Within DFT (r2SCAN), Zn2 Zr3 (C2/m) is found to have a V/N of 19.5 Å³ per atom.

Within DFT (r2SCAN), LaYPS (R3m) is found to have a V/N of 24.3 Å³ per atom.

CaCu(SeO3)2 (C2/c) was studied in DFT (r2SCAN), where its V/N equals 14.2 Å³ per atom.

Within DFT (r2SCAN), Co5 Fe1 S8 (F-43m) is found to have a V/N of 15.2 Å³ per atom.

Within r2SCAN+rVV10, Cs2Pa2NpSe6 (C2/m) is found to have a V/N of 36.1 Å³ per atom.

Within DFT (r2SCAN), SrPd4Ge12 (Im-3) is found to have a V/N of 19.2 Å³ per atom.

Ga1 Nd1 Pt1 (Pnma) was studied in DFT (r2SCAN), where its V/N equals 20.7 Å³ per atom.

Pt9 Sb2 Sc1 (P4/mmm) was studied in DFT (r2SCAN), where its V/N equals 16.3 Å³ per atom.

Within r2SCAN+rVV10, Tl3AgAu2Cl9 (P-3m1) is found to have a V/N of 25.4 Å³ per atom.

Within DFT (r2SCAN), Ag3 Au6 Ga1 (P21/m) is found to have a V/N of 17.4 Å³ per atom.

Within r2SCAN+rVV10, Ba2LaSe3 (P-3m1) is found to have a V/N of 32.8 Å³ per atom.

SrScBi2 (R-3m) was studied in r2SCAN+rVV10, where its V/N equals 32.3 Å³ per atom.

Within DFT (r2SCAN), Al3 Ba1 Mg9 (C2/m) is found to have a V/N of 23.1 Å³ per atom.

Within r2SCAN+U+rVV10, Cl8 Cs1 Fe2 Y1 (P-1) is found to have a V/N of 27.5 Å³ per atom.

Within r2SCAN+rVV10, Br6 Cs1 Cu1 Sc1 (P1) is found to have a V/N of 31.1 Å³ per atom.

Within DFT (r2SCAN), Al3 Nb12 W1 (Pmmm) is found to have a V/N of 17.5 Å³ per atom.